Calculated properties

CrMnCuAu in I-4m2 / r2SCAN / 3d-projected local density of states at the Fermi level per eV per chromium atom 0.43 / 3d-projected local density of states at the Fermi level per eV per manganese atom 0.33 / 3d-projected local density of states at the Fermi level per eV per copper atom 0.093 / 5d-projected local density of states at the Fermi level per eV per gold atom 0.060
CrSeI in Cmcm / r2SCAN+rVV10 / mean Cr Bader volume 10.9 Å3 / mean Se Bader volume 27.1 Å3 / mean I Bader volume 47.2 Å3
NpCm2N4 in Pbam / r2SCAN / average volume per atom 14.8 Å³ per atom
CaSc3Pd8 in R3m / r2SCAN / maximum ρλ over the transport axes 19.3 ×10⁻¹⁶ Ω m²
La3NiGa3Ge2 in P-62m / r2SCAN / per-atom electron population of the occupied Ga(4s) states 1.2 / barycentre of the filled part of the Ga 4s band referenced to the Fermi energy -6.27 eV / per-atom electron population of the occupied Ga(4p) states 2.0 / barycentre of the filled part of the Ga 4p band referenced to the Fermi energy -2.92 eV / per-atom electron population of the occupied Ge(4s) states 1.3 / barycentre of the filled part of the Ge 4s band referenced to the Fermi energy -8.23 eV
CdZn4S5 in P3m1 / r2SCAN shifted to the HSE06 gap / refractive index perpendicular to the c axis at 589 nm 2.38 / c-axis refractive index at 589 nm 2.43
YZrRh2 in P4/mmm / r2SCAN / ε″ (interband, 0.5 eV) 52 / ε″ (interband, 0.75 eV) 32 / ε″ (interband, 1 eV) 23 / ε″ (interband, 1.25 eV) 20 / ε″ (interband, 1.5 eV) 15 / ε″ (interband, 2 eV) 11
Fr3VCl6·4H2O in Immm / HSE06 / calculated minimum direct band gap 3.51 eV / bandgap calculated with spin–orbit coupling (SOC) 3.49 eV